Kr (Fm-3m); r²SCAN+D4; theoretical lowest direct band-gap energy E_dir 8.074 eV [observed: Kr (solid, Fm-3m): band gap 11.7 eV (from Wannier series limit, n=2 and 3 lines, optical exciton series)]
monoclinic AlBAs₂ (Cm, no. 8); LDA; theoretical lowest direct band-gap energy E_dir 0.515 eV
Nb2O5 (P-1), at 4 GPa; GW (G₀W₀@HSE06); theoretical lowest direct band-gap energy E_dir 4.719 eV [observed: Nb2O5 (orthorhombic, Pbam) at ambient pressure: band gap 3.5 eV]
triclinic C₇H₉NO₆S (P1̄, no. 2), 1 GPa; LC-ωPBE; theoretical lowest direct band-gap energy E_dir 9.377 eV
Zn3HgSe2Te2 (Amm2); HSE06; theoretical lowest direct band-gap energy E_dir 1.250 eV; median photon energy of the optical transitions 5.489 eV
AsCl3 (R-3), at 1.5 GPa; HSE06+D3; theoretical lowest direct band-gap energy E_dir 4.803 eV
orthorhombic Zn₃HgMgSe₅ (Imm2, no. 44); r²SCAN; theoretical lowest direct band-gap energy E_dir 1.232 eV
InAsS (C2/m); HSE06+D3(BJ); theoretical lowest direct band-gap energy E_dir 2.040 eV; reciprocal of the direction-averaged inverse hole effective mass 0.834 m₀